Computed values

a-InGaZnO4 at a low density of 5.24 g/cm³, O atom (neighbours Zn at 1.90 Å (which has 3 O), Ga at 1.96 Å (5 O), In at 2.23 Å (5 O), In at 2.49 Å (5 O); 3.26 Å from the defect) at an O vacancy (charge +2; the missing O was bonded to 1 Ga and 2 Zn; nearest metals Zn at 2.1 Å, Zn at 3.1 Å, Zn at 3.3 Å, Zn at 3.4 Å and In at 3.4 Å), broadened by 1 eV, energy scale aligned to the experimental peak of ZnO
functional: r²SCAN with a full core hole
remark: not checked against measurements; a learned potential made the glass; includes a lasting rearrangement of the glass
O K-edge absorption cross section at the 1st of 2 peaks: 1.08 Mb
X-ray absorption cross-section σ at the 2nd of 2 O K-edge peaks: 0.65 Mb